1. cubic strontium hafnium oxide (#221): PBEsol volumetric mass density 7.536 g cm⁻³, mean distance to the closest neighbouring atom 2.223 Å, lattice parameter a 4.106 Å, minimum nearest-neighbour distance for Hf 2.053 Å; vs lab value: a = 4.08 Å (E2_1 (perovskite type)); SrHfO3 (perovskite): density = 7.74 g/cm³ (from unit-cell volume)
2. Sn3PtS6Se2 (Cm): PET-MAD-S 1.6+D3(BJ) (machine-learned potential) E_f -0.5 eV/atom
3. In2GaN3 (P3m1), -4.5% biaxial strain in the (0001) plane: PET-OMat-S (machine-learned potential) strain energy Es 52.79 meV per atom, ⟨σ∥⟩ (tension positive) -13.65 GPa
4. BaZrTe₃ (#194): PBEsol average DOS within approximately ±0.2 eV of the Fermi level 0.397 states/eV per atom
5. KCuZrS3 (Cmcm), +1% biaxial strain in the (100) plane: PBE longest center-to-vertex distance in the S coordination polyhedron 2.645 Å, out-of-plane strain normal to (100) -0.272 %
6. CdZn₃S₂Te₂ (#35), (010) in-plane biaxial strain of +1%: PBE+D3 strain energy Es 1.430 meV per atom, ⟨σ∥⟩ (tension positive) 0.855 GPa
7. Sn4S2SeTe (Pmmm): SevenNet-0 (machine-learned potential) (remark: without LO-TO splitting) highest phonon wavenumber at q = 0 (without LO–TO splitting) 199 1/cm
8. CdZn5O6 (P-4m2): PBE volumetric mass density 5.662 g cm⁻³, mean distance to the closest neighbouring atom 2.025 Å, lattice parameter a 3.322 Å, cell parameter along the c axis 14.23 Å, average nearest-neighbor distance at the 4-coordinate Cd site 2.216 Å
9. ZrMoS4 (P2/m): rVV10 average nearest-neighbor distance at the 3-coordinate S site 2.523 Å
10. Sr₄In₂PN (#38), +1% [100] uniaxial strain: PBE atomic volume 31 Å3/atom
11. ordered Si₀.₅Ge₀.₅ (#156), +3.6% [112̄0] uniaxial strain: PBEsol mean transverse strain ε_trans -0.829 %
12. ZnSc₂Se₄ (#121): LDA direction-averaged hole mass mh (harmonic mean) 2.061 m_0
13. Li2MnFeO4 (P2): PBEsol E_f -1.8 eV/atom
14. BN (boron nitride), 2D form, biaxial in-plane strain ε = +1.5%: PBEsol strain energy Es 12.97 meV per atom, average in-plane stress σ2D (+ tensile, − compressive) 5.027 N/m
15. Ag3ScF2Cl4 (I4/mmm): PBE0 calculated minimum direct energy gap 5.074 eV
16. ZnAuAlO₄ (#160): PBE average DOS within approximately ±0.2 eV of the Fermi level 0.302 states/eV per atom
17. Y₃Si₆N₁₁ (#100), at 6 GPa: PBEsol calculated band gap 3.0 eV
18. Mn3O4 (Fdd2), -2.4% uniaxial strain along [001]: PBEsol (remark: doubtful: differences from other cells or methods may come from unequal k-meshes, smearings or other settings) maximum local spin moment 3.545 Bohr magnetons; vs lab value: unstrained Mn3O4 (hausmannite, I41/amd): ordered moment = 4.34 μB (for Mn, 4.7 K, tetrahedral A site)
19. Ti₃Mo₃Al₂C₄ (#164), at 12 GPa: PBEsol atomic volume 12 Å3/atom
20. K2TaNbO6 (R3m): PBE0@PBE calculated band gap 4.7 eV; vs lab value: KTa0.5Nb0.5O3 (alloy): band gap = 3.6 eV
21. TiMnSi₂ (#4), +1% [001] uniaxial strain: PBEsol longest center-to-vertex distance in the Mn coordination polyhedron 2.263 Å, mean transverse strain ε_trans -0.313 %
22. SrCaSnZrO₆ (#216): MS2 (remark: doubtful: it includes the strain energy of another functional's geometry) E_f -2.8 eV/atom
23. MgCdPI (#156), (0001) in-plane biaxial strain of +0.5%: PBE+D3(BJ) strain energy Es 0.473 meV per atom, ⟨σ∥⟩ (tension positive) 0.493 GPa
24. Cs₂PbO₃ (#36), at 2 GPa: TPSS calculated minimum direct energy gap 1.712 eV
25. ST12 germanium, +1.5% strain along the [110] axis, no transverse cell relaxation: PBE strain energy Es 1.684 meV per atom, uniaxial stress (+ tensile, − compressive) 1.656 GPa
26. ordered W₀.₅Mo₀.₅O₃ (#225): PET-OMAD-S (machine-learned potential) longitudinal wave speed cL in a polycrystal 8.195 km s⁻¹, vt (polycrystal) 4.572 km s⁻¹, θD from elastic constants 633.2 K
27. LiInO₂ (lithium indate) (#166): PBEsol lattice parameter a 3.176 Å, cell parameter along the c axis 14.96 Å, volumetric mass density 5.865 g cm⁻³, mean distance to the closest neighbouring atom 2.206 Å, shortest Li nearest-neighbour distance 2.240 Å, longest center-to-vertex distance in the Li coordination polyhedron 2.240 Å
28. CoNi2TeO6 (R3), +3% biaxial strain in the (0001) plane: PBE atomic volume 11 Å3/atom
29. MgZn₅O₆ (#146), (0001) in-plane biaxial strain of +2%: PBE lattice parameter a 5.808 Å, cell parameter along the c axis 15.54 Å, volumetric mass density 4.907 g cm⁻³, mean distance to the closest neighbouring atom 2.013 Å, shortest O nearest-neighbour distance 2.001 Å, longest center-to-vertex distance in the O coordination polyhedron 2.035 Å
30. NiPt3Si4 (Pm), -2.4% biaxial strain in the (001) plane: PBE longest center-to-vertex distance in the Ni coordination polyhedron 2.905 Å, out-of-plane strain normal to (001) 2.613 %
31. NbSi6C5Ge2 (R3m): GFN1-xTB (tight binding) average DOS within approximately ±0.4 eV of the Fermi level 0.388 states/eV per atom
32. Nb₂WMoSe₈ (#25), (010) in-plane biaxial strain of +1%: r2SCAN+D3(BJ) average DOS within approximately ±0.4 eV of the Fermi level 0.482 states/eV per atom